Computed values

YBiO2I2 (space group P4mm) by r2SCAN+D3(BJ) -> formation energy -2.2 eV/atom
AlNNbTi (space group P-6m2, no. 187) by HSE -> formation energy -1.1 eV/atom
Cs2SnCl2I2 (space group I4/mmm) by HISS+SOC -> theoretical smallest direct gap 2.108 eV, hole mass (harmonic mean over directions) 0.288 m_e, shear modulus (Hill average) 6.38 GPa, Young's modulus (Hill average) 16.67 GPa, elastic constant C11 36.15 GPa, elastic constant C12 9.37 GPa [lab value: band gap = 2.62 eV]
Al₃Au₄ (space group I4/mmm, no. 139), [110]–[001] shear strain: +1.8% by r²SCAN -> lowest optical phonon at the zone centre (negative if imaginary) 38.73 cm⁻¹
InN₇Sc₆ (space group I4/mmm, no. 139) by GGA-PBEsol -> shear modulus (Hill average) 149.8 GPa, Young's modulus (Hill average) 362.0 GPa, elastic constant C11 421.4 GPa, elastic constant C12 91.71 GPa, elastic constant C13 113.8 GPa, elastic constant C33 380.2 GPa
ordered In₀.₇₅Ga₀.₂₅P₀.₇₅Sb₀.₂₅ (space group R3m, no. 160), ε_[1-100] = +3%, uniaxial by PBE0 -> theoretical band gap 1.2 eV
Zr4AlSiN2 (space group P-6m2) by DFT-LDA -> theoretical band gap 0.0 eV
LiPtTi₄ (space group P4/mmm, no. 123), -2.4% biaxial strain in (110), no Poisson relaxation by GGA-PBEsol -> density of states within about 0.2 eV of the Fermi level 0.552 states/eV per atom, energy relative to the unstrained cell 10.97 meV/atom, mean in-plane stress, positive in tension -4.905 GPa
GeO₆Sc₂Zn (space group P-3m1, no. 164) by rVV10 -> shear modulus (Hill average) 22.04 GPa, Young's modulus (Hill average) 61.76 GPa, elastic constant C11 167.8 GPa, elastic constant C12 144.2 GPa, elastic constant C13 69.91 GPa, elastic constant C33 106.3 GPa
ordered P₂Se₀.₂₅S₀.₇₅ (space group P1, no. 1) by HSE06+D3(BJ) -> hole mass (harmonic mean over directions) 0.618 m_e, highest zone-centre vibration of the computed cell 544.0 cm⁻¹, energy of mixing from P2Se and P2S in the C2/m structure 0.523 meV/atom
ordered In₀.₂₅Ga₀.₅Al₀.₂₅As (space group I-42m, no. 121) by HSE -> theoretical smallest direct gap 1.343 eV
Al₂BRh₆ (space group Fm-3m, no. 225) by r²SCAN -> volume 13 Å³/atom